Simulation summary

TbCo2In (Pmma) was studied in r2SCAN, where its mean Bader basin volume (Tb) equals 17.8 Å³, its mean Bader basin volume (Co) equals 14.3 Å³ and its mean Bader basin volume (In) equals 26.2 Å³. Within r2SCAN, BaZnTe2O7 (Ama2) is found to have a mean Bader basin volume (Ba) of 24.1 Å³, a mean Bader basin volume (Zn) of 9.9 Å³, a mean Bader basin volume (Te) of 13.0 Å³ and a mean Bader basin volume (O) of 13.8 Å³. SrGaGe (P3m1) was studied in r2SCAN, where its mean Bader basin volume (Sr) equals 20.3 Å³, its mean Bader basin volume (Ga) equals 24.7 Å³ and its mean Bader basin volume (Ge) equals 29.8 Å³. Within r²SCAN+rVV10, C18H14N2S4 (P2_1/c) is found to have a mean Bader basin volume (C) of 10.1 Å³, a mean Bader basin volume (H) of 6.7 Å³, a mean Bader basin volume (N) of 10.8 Å³ and a mean Bader basin volume (S) of 26.7 Å³. Within r2SCAN, Ti4AgSi4 (C2/m) is found to have a mean Bader basin volume (Ti) of 10.9 Å³, a mean Bader basin volume (Ag) of 18.4 Å³ and a mean Bader basin volume (Si) of 18.8 Å³. NaCeIn2Br6 (R3) was studied in r²SCAN+U, where its mean Bader basin volume (Na) equals 9.9 Å³, its mean Bader basin volume (Ce) equals 21.1 Å³, its mean Bader basin volume (In) equals 35.2 Å³ and its mean Bader basin volume (Br) equals 43.0 Å³. C12H12ClCuN4O4S4 (P-1) was studied in r²SCAN+rVV10, where its mean Bader basin volume (Cl) equals 5.3 Å³. AgRh(SO4)2 (C2/m) was studied in r2SCAN, where its mean Bader basin volume (Ag) equals 19.3 Å³, its mean Bader basin volume (Rh) equals 11.7 Å³, its mean Bader basin volume (S) equals 3.7 Å³ and its mean Bader basin volume (O) equals 13.7 Å³.